Simulation summary

LiBaAlTe3 (space group Cmcm) | DFT (r2SCAN) | theoretical Eg 1.38 eV
SbAsTe2S (space group R3m) | hybrid DFT (HSE06) | theoretical Eg 0.68 eV
CsFe2As2 (space group I4/mmm), double counting: fixed, bands: r2scan, kelvin: 600 | r2SCAN+DMFT at 600 K with a fixed double counting, paramagnetic, with an assumed rate for phonons | DMFT resistivity at 600 K 332 μΩ-cm
LuBiGa2Mo2O12 (space group Pc) | r2SCAN+U | theoretical direct gap Eg^dir 2.34 eV
Zr5N6 (space group C2/m) | DFT (r2SCAN) | minimum ħω_p over polarizations 4.11 eV | ratio of the second-largest to the largest principal plasma energy 0.89 | solar-weighted absorptance of a planar surface 54 % | visible light transmittance of a film 200 nm thick 11 % | Q_LSP (−ε′/ε″) at 555 nm 0.00 | 555 nm reflectivity 14 %
Nb2AlB6 (space group P6/mmm) | DFT (r2SCAN) | volumetric mass density 5.68 g/cm3 | formation energy with respect to competing phases 42 meV/atom | cohesive energy Ec 6.45 eV atom⁻¹ | electronic density of states at the Fermi level N(EF) 0.28 per eV per atom
MgSn2S4 (space group Fd-3m) | r2SCAN+rVV10 | average volume per atom 23.4 Å³/atom
La4IrO7 (space group C2/m) | DFT (r2SCAN) | average volume per atom 15.5 Å³/atom